NbCo(001) (Pnma), thickness t = 10.0 Å by r²SCAN => density of states within about 0.2 eV of the Fermi energy 0.752 states/eV per atom
BaSr2PbO5 (P-42m) by MS1 (remark: doubtful: the cell and its end members may not have kept one structure) => formation energy referenced to the P-43m phases of Ba3PbO5 and Sr3PbO5 4.015 meV/atom